Calculated properties

r²SCAN predicts that Pr2InGe2 [P4/mbm, No. 127] has an interband imaginary permittivity ε″ at 0.5 eV of 27, an interband imaginary permittivity ε″ at 0.75 eV of 22, an interband imaginary permittivity ε″ at 1 eV of 26, an interband imaginary permittivity ε″ at 1.25 eV of 28, an interband imaginary permittivity ε″ at 1.5 eV of 26 and an interband imaginary permittivity ε″ at 2 eV of 25.
r²SCAN predicts that ZrPd6Zn [P4/mmm] has an interband imaginary permittivity ε″ at 3 eV of 21 and an interband imaginary permittivity ε″ at 5 eV of 6.5.
r²SCAN predicts that Mg6Ni2Ag [Immm, No. 71] has an interband imaginary permittivity ε″ at 0.5 eV of 115, an interband imaginary permittivity ε″ at 0.75 eV of 53, an interband imaginary permittivity ε″ at 1 eV of 30, an interband imaginary permittivity ε″ at 1.25 eV of 29, an interband imaginary permittivity ε″ at 1.5 eV of 25 and an interband imaginary permittivity ε″ at 2 eV of 19.
r²SCAN predicts that PdAuGa [P-62m, No. 189] has an interband imaginary permittivity ε″ at 0.5 eV of 25, an interband imaginary permittivity ε″ at 0.75 eV of 25, an interband imaginary permittivity ε″ at 1 eV of 15, an interband imaginary permittivity ε″ at 1.25 eV of 22, an interband imaginary permittivity ε″ at 1.5 eV of 28 and an interband imaginary permittivity ε″ at 2 eV of 26.
r²SCAN gives MgPt6Zn8 [R-3, No. 148] an interband imaginary permittivity ε″ at 0.5 eV of 78, an interband imaginary permittivity ε″ at 0.75 eV of 58, an interband imaginary permittivity ε″ at 1 eV of 36, an interband imaginary permittivity ε″ at 1.25 eV of 27, an interband imaginary permittivity ε″ at 1.5 eV of 18 and an interband imaginary permittivity ε″ at 2 eV of 11.
r²SCAN predicts that Y7Rh2Se2 [Imm2, No. 44] has an interband imaginary permittivity ε″ at 0.5 eV of 49, an interband imaginary permittivity ε″ at 0.75 eV of 39, an interband imaginary permittivity ε″ at 1 eV of 32, an interband imaginary permittivity ε″ at 1.25 eV of 25, an interband imaginary permittivity ε″ at 1.5 eV of 18 and an interband imaginary permittivity ε″ at 2 eV of 11.
r2SCAN+rVV10 gives ordered La3GeTe0.5Se1.5 [C2/m, No. 12] an interband imaginary permittivity ε″ at 0.5 eV of 12, an interband imaginary permittivity ε″ at 0.75 eV of 3.6, an interband imaginary permittivity ε″ at 1 eV of 3.9, an interband imaginary permittivity ε″ at 1.25 eV of 7.2, an interband imaginary permittivity ε″ at 1.5 eV of 8.2 and an interband imaginary permittivity ε″ at 2 eV of 7.1.
r²SCAN gives CaAu2In [Fm-3m] an interband imaginary permittivity ε″ at 0.5 eV of 42, an interband imaginary permittivity ε″ at 0.75 eV of 67, an interband imaginary permittivity ε″ at 1 eV of 71, an interband imaginary permittivity ε″ at 1.25 eV of 38, an interband imaginary permittivity ε″ at 1.5 eV of 17 and an interband imaginary permittivity ε″ at 2 eV of 5.9.
r²SCAN predicts that Zr2Pd2In [P4/mbm, No. 127] has an interband imaginary permittivity ε″ at 0.5 eV of 48, an interband imaginary permittivity ε″ at 0.75 eV of 32, an interband imaginary permittivity ε″ at 1 eV of 31, an interband imaginary permittivity ε″ at 1.25 eV of 40, an interband imaginary permittivity ε″ at 1.5 eV of 24 and an interband imaginary permittivity ε″ at 2 eV of 22.
r²SCAN gives Zr3NiIr2ZnGa2 [Amm2] an interband imaginary permittivity ε″ at 3 eV of 16 and an interband imaginary permittivity ε″ at 5 eV of 12.
r²SCAN gives Hf6PtZn5 [Immm, No. 71] an interband imaginary permittivity ε″ at 0.5 eV of 44, an interband imaginary permittivity ε″ at 0.75 eV of 42, an interband imaginary permittivity ε″ at 1 eV of 41, an interband imaginary permittivity ε″ at 1.25 eV of 33, an interband imaginary permittivity ε″ at 1.5 eV of 27 and an interband imaginary permittivity ε″ at 2 eV of 22.
r²SCAN predicts that ScHf2Sb [Cmcm, No. 63] has an interband imaginary permittivity ε″ at 0.5 eV of 35, an interband imaginary permittivity ε″ at 0.75 eV of 38, an interband imaginary permittivity ε″ at 1 eV of 27, an interband imaginary permittivity ε″ at 1.25 eV of 23, an interband imaginary permittivity ε″ at 1.5 eV of 19 and an interband imaginary permittivity ε″ at 2 eV of 16.
r²SCAN gives MnCo [Imma] an interband imaginary permittivity ε″ at 3 eV of 18 and an interband imaginary permittivity ε″ at 5 eV of 8.4.
r²SCAN gives YCuGa2Al [I-4m2, No. 119] an interband imaginary permittivity ε″ at 3 eV of 14 and an interband imaginary permittivity ε″ at 5 eV of 9.4.
r²SCAN gives Ru3RhGa4 [Pmmm, No. 47] an interband imaginary permittivity ε″ at 0.5 eV of 74, an interband imaginary permittivity ε″ at 0.75 eV of 22, an interband imaginary permittivity ε″ at 1 eV of 11, an interband imaginary permittivity ε″ at 1.25 eV of 7.3, an interband imaginary permittivity ε″ at 1.5 eV of 5.5 and an interband imaginary permittivity ε″ at 2 eV of 8.5.
r²SCAN gives Sr2IrPt3Si4 [P-4m2, No. 115] an interband imaginary permittivity ε″ at 3 eV of 7.5 and an interband imaginary permittivity ε″ at 5 eV of 6.1.